{"formula": "Pt2NiSi3", "sg": "R3m", "xc": "HSE", "mean density of states in a window of roughly ±0.2 eV centred on EF [states/eV per atom]": 0.298}